{"formula": "amorphous oxide of Ga and Zn in the atomic ratio 5:1", "case": "O atom (bonded to 3 Ga; to 3 Ga and 1 Zn without the defect; 2.78 Å from the defect) at an O vacancy (charge +2; the missing O was bonded to 3 Ga; nearest metals Ga at 2.0 Å, Ga at 2.1 Å, Ga at 2.7 Å, Ga at 2.7 Å and Zn at 3.2 Å)", "xc": "HSE06 on r²SCAN geometries", "remark": "such values missed their lab check; a learned potential made the glass", "NQCC C_Q for ¹⁷O [MHz]": 4.65}
{"formula": "amorphous In-Ga-Zn oxide (In:Ga:Zn = 2:3:1)", "case": "O atom (bonded to 1 In and 2 Ga; 3.23 Å from the defect) at interstitial H (charge +1; as a hydroxyl; nearest metals Ga at 2.3 Å, Ga at 2.6 Å, In at 2.6 Å, In at 3.0 Å and Ga at 3.0 Å)", "xc": "r2SCAN meta-GGA", "remark": "such values missed their lab check; a learned potential made the glass", "NQCC C_Q for ¹⁷O [MHz]": 4.16, "η_Q": 0.58}
{"formula": "amorphous InGaZnO₄ generated with a cooling rate of 3 K/ps", "case": "O atom (bonded to 2 In and 1 Zn; to 3 In and 1 Zn without the defect; 3.92 Å from the defect) at an O vacancy (charge +2; the missing O was bonded to 2 In and 1 Ga; nearest metals In at 2.0 Å, Ga at 2.1 Å, Ga at 2.5 Å, In at 2.7 Å and Ga at 3.3 Å)", "xc": "LAK on r²SCAN geometries", "remark": "such values missed their lab check; a learned potential made the glass; the sign means little, as η is near 1", "NQCC C_Q for ¹⁷O [MHz]": -3.14}
{"formula": "amorphous In-Ga oxide (In:Ga = 2:1)", "case": "O atom (bonded to 2 In and 1 Ga at 1.81 to 2.17 Å), defect-free, quenched sample 6", "xc": "r2SCAN meta-GGA", "remark": "such values missed their lab check; a learned potential made the glass", "NQCC C_Q for ¹⁷O [MHz]": 5.98, "η_Q": 0.05}
{"formula": "amorphous InGaZnO_x (In/Ga/Zn molar ratio 1/1/4)", "case": "O atom (bonded to 1 Ga and 2 Zn; 2.89 Å from the defect) at an O vacancy holding one H (charge +1; as H on metal; the missing O was bonded to 1 In, 1 Ga and 2 Zn; nearest metals Ga at 1.8 Å, Zn at 2.0 Å, In at 2.5 Å, Zn at 2.6 Å and Ga at 3.2 Å)", "xc": "LAK on r²SCAN geometries", "remark": "such values missed their lab check; a learned potential made the glass", "NQCC C_Q for ¹⁷O [MHz]": 5.32}
{"formula": "amorphous InGaZnO_x (In/Ga/Zn molar ratio 4/1/1)", "case": "O atom (bonded to 2 In and 2 Zn; 3.13 Å from the defect) at interstitial H (charge -1; as a hydroxyl; nearest metals In at 2.6 Å, In at 2.7 Å, In at 2.8 Å, Zn at 3.2 Å and In at 3.2 Å)", "xc": "HSE06 on r²SCAN geometries", "remark": "such values missed their lab check; a learned potential made the glass; it may ionize in a larger cell; metals trap two of the electrons, and in HSE06 such forms are almost never as stable as charge +1", "NQCC C_Q for ¹⁷O [MHz]": -2.54}
{"formula": "amorphous oxide of Ga and Zn in the atomic ratio 1:5", "case": "O atom (bonded to 4 Zn; 3.32 Å from the defect) at an O vacancy (charge +2; the missing O was bonded to 1 Ga and 2 Zn; nearest metals Ga at 2.4 Å, Zn at 2.7 Å, Zn at 2.7 Å, Zn at 2.7 Å and Zn at 2.8 Å)", "xc": "HSE06 on r²SCAN geometries", "remark": "such values missed their lab check; a learned potential made the glass; the sign means little, as η is near 1", "NQCC C_Q for ¹⁷O [MHz]": 1.53}
{"formula": "amorphous InGaZnO_x (In/Ga/Zn molar ratio 1/4/1)", "case": "O atom (bonded to 1 In and 2 Ga at 1.83 to 2.09 Å), quenched structure 5, no defects", "xc": "HSE06 on r²SCAN geometries", "remark": "such values missed their lab check; a learned potential made the glass", "NQCC C_Q for ¹⁷O [MHz]": 5.95}
{"formula": "amorphous InGaZnO_x (In/Ga/Zn molar ratio 2/1/3)", "case": "O atom (bonded to 2 Ga and 1 Zn; 3.76 Å from the defect) at an O vacancy holding two H (charge 0; as two H on metals; the missing O was bonded to 3 In and 1 Zn; nearest metals In at 2.0 Å, In at 2.1 Å, Zn at 2.5 Å, In at 2.6 Å and Zn at 3.2 Å)", "xc": "LAK on r²SCAN geometries", "remark": "such values missed their lab check; a learned potential made the glass", "NQCC C_Q for ¹⁷O [MHz]": 3.99}
{"formula": "amorphous InGaZnO_x (In/Ga/Zn molar ratio 3/1/1)", "case": "O atom (bonded to 2 In and 1 Ga; 2.75 Å from the defect) at interstitial H (charge +1; as a hydroxyl; nearest metals Ga at 2.4 Å, In at 2.6 Å, In at 2.7 Å, Zn at 2.8 Å and In at 3.0 Å)", "xc": "HSE06 on r²SCAN geometries", "remark": "such values missed their lab check; a learned potential made the glass", "NQCC C_Q for ¹⁷O [MHz]": 6.01}
{"formula": "amorphous oxide of In and Zn in the atomic ratio 5:1", "case": "O atom (bonded to 4 In at 2.10 to 2.41 Å), quenched structure 7, no defects", "xc": "HSE06 on r²SCAN geometries", "remark": "such values missed their lab check; a learned potential made the glass; the sign means little, as η is near 1", "NQCC C_Q for ¹⁷O [MHz]": 3.35}
{"formula": "amorphous oxide of In and Zn in the atomic ratio 2:1", "case": "O atom (bonded to 3 In and 1 Zn; 3.41 Å from the defect) at an O vacancy holding two H (charge +2; as one H on metal and a hydroxyl; the missing O was bonded to 4 In; nearest metals In at 1.9 Å, In at 2.0 Å, In at 2.4 Å, In at 2.6 Å and In at 3.3 Å)", "xc": "LAK on r²SCAN geometries", "remark": "such values missed their lab check; a learned potential made the glass; includes a lasting rearrangement of the glass", "NQCC C_Q for ¹⁷O [MHz]": 1.28}